{"compound": "SnCu4Ge", "space_group": "P-6m2", "method": "DFT (r2SCAN)", "mass density [g/cc]": 8.49, "E_hull (compound itself excluded from the hull) [meV/atom]": 214, "cohesive energy (E_coh) [eV per atom]": 3.57, "density of states at the Fermi level [per eV per atom]": 0.29}
{"compound": "ZnZr2N", "space_group": "Cmcm", "method": "DFT (r2SCAN)", "mass density [g/cc]": 6.97, "E_hull (compound itself excluded from the hull) [meV/atom]": 26, "cohesive energy (E_coh) [eV per atom]": 5.55, "density of states at the Fermi level [per eV per atom]": 0.48}
{"compound": "Zr2ZnSb3", "space_group": "P-4m2", "method": "DFT (r2SCAN)", "mass density [g/cc]": 7.51, "E_hull (compound itself excluded from the hull) [meV/atom]": 5, "cohesive energy (E_coh) [eV per atom]": 4.01, "density of states at the Fermi level [per eV per atom]": 0.47}
{"compound": "Be17Ca12O29", "space_group": "F-43m", "method": "DFT (r2SCAN)", "mass density [g/cc]": 2.68, "E_hull (compound itself excluded from the hull) [meV/atom]": 21, "cohesive energy (E_coh) [eV per atom]": 6.02}
{"compound": "Ga3Fe2Mn4", "space_group": "C2/m", "method": "DFT (r2SCAN)", "mass density [g/cc]": 7.60, "E_hull (compound itself excluded from the hull) [meV/atom]": 50, "cohesive energy (E_coh) [eV per atom]": 3.55, "density of states at the Fermi level [per eV per atom]": 0.46}
{"compound": "AlZnPS", "space_group": "R3m", "method": "DFT (r2SCAN)", "mass density [g/cc]": 3.22, "E_hull (compound itself excluded from the hull) [meV/atom]": -10, "cohesive energy (E_coh) [eV per atom]": 3.72}
{"compound": "HfPd6Sn", "space_group": "Fm-3m", "method": "DFT (r2SCAN)", "mass density [g/cc]": 12.24, "E_hull (compound itself excluded from the hull) [meV/atom]": 33, "cohesive energy (E_coh) [eV per atom]": 4.94, "density of states at the Fermi level [per eV per atom]": 0.18}
{"compound": "AlGaAg2Te4", "space_group": "I-4", "method": "DFT (r2SCAN)", "mass density [g/cc]": 5.56, "E_hull (compound itself excluded from the hull) [meV/atom]": 1, "cohesive energy (E_coh) [eV per atom]": 3.04}